{"compound": "Ba-Mg-Ag-Zn compound BaMg4AgZn2", "space_group": "R-3m", "method": "r2SCAN meta-GGA", "5d-projected local density of states at the Fermi level per eV per barium atom": 1.31, "4d-projected local density of states at the Fermi level per eV per silver atom": 0.020, "3d-projected local density of states at the Fermi level per eV per zinc atom": 0.004}
{"compound": "SrPdSnGe2 (strontium palladium tin germanide)", "space_group": "I4mm", "method": "r2SCAN meta-GGA", "4d-projected local density of states at the Fermi level per eV per strontium atom": 0.19, "4d-projected local density of states at the Fermi level per eV per palladium atom": 0.21, "5s-projected local density of states at the Fermi level per eV per tin atom": 0.039, "5p-projected local density of states at the Fermi level per eV per tin atom": 0.30, "4s-projected local density of states at the Fermi level per eV per germanium atom": 0.059, "4p-projected local density of states at the Fermi level per eV per germanium atom": 0.38}
{"compound": "Ag3SnF8 (silver tin fluoride)", "space_group": "C222", "method": "r2SCAN meta-GGA", "4d-projected local density of states at the Fermi level per eV per silver atom": 1.15, "5s-projected local density of states at the Fermi level per eV per tin atom": 0.005, "5p-projected local density of states at the Fermi level per eV per tin atom": 0.004, "2p-projected local density of states at the Fermi level per eV per fluorine atom": 0.20}
{"compound": "Y3Au5Al6", "space_group": "Pmmn", "method": "r2SCAN meta-GGA", "4d-projected local density of states at the Fermi level per eV per yttrium atom": 0.74, "5d-projected local density of states at the Fermi level per eV per gold atom": 0.10, "3p-projected local density of states at the Fermi level per eV per aluminum atom": 0.30}
{"compound": "Mg2ZrIn4", "space_group": "I4/mmm", "method": "r2SCAN meta-GGA", "4d-projected local density of states at the Fermi level per eV per zirconium atom": 0.41, "5s-projected local density of states at the Fermi level per eV per indium atom": 0.034, "5p-projected local density of states at the Fermi level per eV per indium atom": 0.28}
{"compound": "Hf4Rh7Si6 (hafnium rhodium silicide)", "space_group": "Im-3m", "method": "r2SCAN meta-GGA", "5d-projected local density of states at the Fermi level per eV per hafnium atom": 0.42, "4d-projected local density of states at the Fermi level per eV per rhodium atom": 0.36, "3p-projected local density of states at the Fermi level per eV per silicon atom": 0.10}
{"compound": "Ag2Au4Zn9", "space_group": "P-3m1", "method": "r2SCAN meta-GGA", "4d-projected local density of states at the Fermi level per eV per silver atom": 0.028, "5d-projected local density of states at the Fermi level per eV per gold atom": 0.040, "3d-projected local density of states at the Fermi level per eV per zinc atom": 0.003}
{"compound": "ordered CoRh2Ga0.5Al0.5", "space_group": "P4/mmm", "method": "r2SCAN meta-GGA", "3d-projected local density of states at the Fermi level per eV per cobalt atom": 0.67, "4d-projected local density of states at the Fermi level per eV per rhodium atom": 0.20, "4s-projected local density of states at the Fermi level per eV per gallium atom": 0.022, "4p-projected local density of states at the Fermi level per eV per gallium atom": 0.093, "3p-projected local density of states at the Fermi level per eV per aluminum atom": 0.084}